First-principles data

## glassy As2Se3, reaction Se-Se + HF → Se-F + H-Se of one molecule with one Se-Se bond, at one 2.35 Å bond picked for a low transition state, for a low product and as typical, with the attacked Se bonded to 1 Se and 1 As, and the leaving Se to 1 Se and 1 As at an angle of 101° to the bond
rev-vdW-DF2 on r2SCAN+rVV10 geometries results
remark: not checked against measurements; a learned potential made the glass
energy of the molecule beside the bond before it reacts (relative to the free gas and the empty glass): -0.25 eV

## Si28B6P4O75 model of BPSG with three B and two P for every 14 Si, reaction P=O + HCl → P(Cl)-OH of one molecule with one P=O bond, 1.45 Å P=O bond (chosen for low TS and low product), P attacked with 4 O neighbours, the O of the double bond with 1 P neighbours
r2SCAN+rVV10 results
remark: not checked against measurements; the glass is a bond-switching model
energy of the molecule beside the bond before it reacts (relative to the free gas and the empty glass): -0.61 eV